DFT results

AgMnOTe (P4/nmm, tetragonal) / r2SCAN meta-GGA (remark: metallic, and in good metals electrons carry most of the heat) / B/G: 2.90 / vl: 3.93 km s⁻¹ / transverse sound velocity: 1.91 km s⁻¹ / vm: 2.14 km s⁻¹ / Debye temperature (ΘD): 236 K / minimum lattice thermal conductivity κ_min: 0.59 W/(m K)
HfTiPd₂ (P2₁/m, monoclinic) / r2SCAN meta-GGA / density of states at the Fermi level with spin-orbit coupling: 0.83 per eV per atom
ZnH₂P₂O₇ (C2/c, monoclinic) / r2SCAN meta-GGA / electron density-of-states effective mass: 0.47 m_0 / effective conduction band density of states (300 K): 8e+18 per cm³ / energy separation between the two lowest conduction bands: 1.92 eV / mh: 6.8 m_0 / hole density-of-states effective mass: 12 m_0 / effective density of states at the valence band edge at 300 K: 1e+21 per cm³
C12H11ClFeO (P21) / r2SCAN+rVV10 / E_above_hull: 239 meV/atom / atomization energy per atom: 4.97 eV per atom / ρ: 1.72 g/cm3
Zr₈Co₃Cu (C222, orthorhombic) / r2SCAN meta-GGA / ΔHf: -0.14 eV per atom
CaLaFeVO₆ (Pc, monoclinic) / r2SCAN+U / NN V–O separation: 1.86 Å / NN Fe–O separation: 2.00 Å / NN Ca–O separation: 2.38 Å / NN La–O separation: 2.41 Å
Fe₁₁InO₁₆ (Cmcm, orthorhombic) / r2SCAN+U / NN Fe–O separation: 1.87 Å / NN In–O separation: 2.04 Å
YPd₄P₂ (Pnma, orthorhombic) / r2SCAN meta-GGA / Y 4d orbital occupancy per atom: 2.0 / centre of gravity of the occupied Y 4d states with respect to the Fermi energy: -3.13 eV / Pd 4d orbital occupancy per atom: 9.2 / centre of gravity of the occupied Pd 4d states with respect to the Fermi energy: -3.63 eV / P 3p orbital occupancy per atom: 3.7 / centre of gravity of the occupied P 3p states with respect to the Fermi energy: -4.69 eV